Computed values

Sc2MnRh3 (P-3m1, #164) by r2SCAN meta-GGA -> volume 15.7 Å³ per atom